DFT results

Formula & Space group & System & Method & Result \\
\hline
Hf2S3Se & - & sheet & HSE06 hybrid DFT & average electron effective mass 0.39 m₀ \\
W$_3$TaC$_2$N$_2$ & Cm & +1.6% uniaxial strain parallel to [001] & DFT (PBEsol) & D(E) averaged from about 0.2 eV below to about 0.2 eV above E$_F$ 0.227 states/eV per atom; strain energy 5.040 meV per atom; longitudinal stress in uniaxial tension (+) or compression (−) 9.763 GPa \\
Ga$_2$CuPt$_4$La & C2/m & ε$_{biax}$ = -0.75% in the (001) plane & r2SCAN meta-GGA & lattice parameter a 7.319 angstrom; b lattice parameter 4.222 angstrom; c lattice constant 9.304 angstrom; density 13.44 g/cm^3; ⟨d$_{NN}$⟩ 2.621 angstrom; shortest La–neighbor distance in the first coordination shell 3.114 angstrom \\
BeZn$_3$N$_2$O & P4/mmm & - & LAK & formation enthalpy -0.6 eV atom⁻¹ \\